First-principles data

Q: What does r2SCAN meta-GGA give for a (110) thin film of CoCuAl<sub>2</sub> (thickness ≈ 10 Å)?
A: The total magnetic moment per atom is 0.15 μB per atom.

Q: What does DFT-LDA give for MnBi<sub>2</sub>Se<sub>2</sub>Te<sub>2</sub> (space group R-3m, #166)?
A: The total magnetic moment per atom is 0.71 μB per atom.

Q: What does r2SCAN+rVV10 give for NbVO<sub>4</sub> (space group Cmmm, #65)?
A: The total magnetic moment per atom is 0.33 μB per atom.

Task: estimate the DFT-LDA result for MnGa<sub>2</sub>S<sub>4</sub> (space group R3m, #160).
Answer: total magnetic moment per atom 0.63 μB per atom

Task: estimate the DFT (PBEsol) result for Fe<sub>2</sub>Co<sub>3</sub> (001) (space group I4/mmm, #139) (slab thickness = 7.1 Å).
Answer: total magnetic moment per atom 2.14 μB per atom

Task: estimate the DFT (PBEsol) result for YCo3Ni2 (space group Cmmm).
Answer: total magnetic moment per atom 0.84 μB per atom

Q: What does optB88-vdW give for Fe<sub>4</sub>Mn<sub>2</sub>CoPt (space group P4/mmm, #123)?
A: The total magnetic moment per atom is 2.11 μB per atom.

Q: What does DFT (PBEsol) give for Mn<sub>2</sub>SiGe (100) (space group P2<sub>1</sub>, #4) (slab thickness = 4.6 Å)?
A: The total magnetic moment per atom is 1.12 μB per atom.

Q: What does DFT-LDA give for VFeCoAl (110) (space group F-43m, #216) (slab thickness = 4.0 Å)?
A: The total magnetic moment per atom is 0.00 μB per atom.

Q: What does DFT (PBE) give for HfTiV<sub>2</sub>O<sub>8</sub> (space group Immm, #71)?
A: The total magnetic moment per atom is 0.17 μB per atom.

Task: estimate the HSEsol result for Pr<sub>2</sub>O<sub>2</sub>Se (space group P-3m1, #164).
Answer: total magnetic moment per atom 0.80 μB per atom

Q: What does rev-vdW-DF2 give for an ultrathin sheet of Mn<sub>2</sub>SeTe (space group P4mm, #99) (number of layers: 1)?
A: The total magnetic moment per atom is 0.69 μB per atom.

Q: What does DFT (PBE) give for a (001) thin film of Fe (thickness ≈ 14 Å) (remark: doubtful)?
A: The total magnetic moment per atom is 1.21 μB per atom.

Task: estimate the r2SCAN+rVV10 result for D019 MoCo<sub>3</sub> (10-10) (slab thickness = 8.8 Å) (remark: doubtful).
Answer: total magnetic moment per atom 0.65 μB per atom

Task: estimate the DFT (PBE) result for a (100) thin film of Fe<sub>3</sub>C (ca. 8 Å thick, outermost iron exchanged for ruthenium).
Answer: total magnetic moment per atom 1.28 μB per atom

Q: What does DFT-LDA give for an ultrathin sheet of TiRhCl<sub>6</sub> (space group C2, #5) (number of layers: 2)?
A: The total magnetic moment per atom is 0.12 μB per atom.

Q: What does DFT-LDA give for C14 Laves phase TiFe<sub>2</sub> (10-10) (space group P6<sub>3</sub>/mmc, #194) (slab thickness = 4.0 Å) (remark: doubtful)?
A: The total magnetic moment per atom is 0.87 μB per atom.

Task: estimate the PW91 result for CrZrN<sub>2</sub> (110) (space group P4/mmm, #123) (slab thickness = 8.8 Å).
Answer: total magnetic moment per atom 0.73 μB per atom

Task: estimate the DFT (PBEsol) result for RhCo (10-10) (space group R-3m, #166) (slab thickness = 4.6 Å).
Answer: total magnetic moment per atom 1.35 μB per atom

Q: What does r2SCAN meta-GGA give for fcc Ni (311) (slab thickness = 9.4 Å)?
A: The total magnetic moment per atom is 0.76 μB per atom.

Task: estimate the DFT-LDA result for B20 MnSi (001) (space group P2<sub>1</sub>3, #198) (slab thickness = 4.5 Å).
Answer: total magnetic moment per atom 1.03 μB per atom

Task: estimate the vdW-DF-C09 result for VOClBr (space group Imm2).
Answer: total magnetic moment per atom 0.25 μB per atom

Task: estimate the DFT (PBEsol) result for a (100) slab of VO<sub>2</sub>(B) (slab thickness = 5.7 Å).
Answer: total magnetic moment per atom 0.33 μB per atom

Q: What does r2SCAN meta-GGA give for Mn2Fe3Co3 (space group R-3m)?
A: The total magnetic moment per atom is 2.36 μB per atom.

Q: What does optB86b-vdW give for MnAu2 (space group I4/mmm)?
A: The total magnetic moment per atom is 1.32 μB per atom.
Experiment gives it a saturation moment per atom of 1.13 μB (tetragonal, in a saturating field, field-induced ferromagnetic state, fields up to 300 kOe, pulsed-field magnetization).

Q: What does PW91 give for a sheet of ZrVS4?
A: The total magnetic moment per atom is 0.17 μB per atom.

Q: What does r2SCAN meta-GGA give for CoAgAl<sub>2</sub> (110) (space group P4/mmm, #123) (slab thickness = 8.1 Å)?
A: The total magnetic moment per atom is 0.20 μB per atom.

Task: estimate the DFT-LDA result for Mn<sub>3</sub>Ga (0001) (space group P6<sub>3</sub>/mmc, #194) (slab thickness = 6.1 Å).
Answer: total magnetic moment per atom 0.14 μB per atom

Q: What does DFT (PBEsol) give for FeCo<sub>2</sub>Pt<sub>3</sub> (110) (space group P4/mmm, #123) (slab thickness = 5.6 Å)?
A: The total magnetic moment per atom is 1.42 μB per atom.

Q: What does DFT (PBEsol) give for FePt<sub>2</sub>Ni<sub>2</sub> (space group R-3m, #166)?
A: The total magnetic moment per atom is 0.88 μB per atom.

Q: What does HSE06+D3(BJ) give for hexagonal Gd<sub>2</sub>O<sub>3</sub> (0001) (slab thickness = 5.8 Å)?
A: The total magnetic moment per atom is 2.80 μB per atom.

Task: estimate the DFT (PBEsol) result for ilmenite-type MnNiO<sub>3</sub> (remark: not the ground state; doubtful).
Answer: total magnetic moment per atom 1.00 μB per atom
Measurements on it find a saturation moment per atom of 0.14 μB (ilmenite, approximate, per formula unit).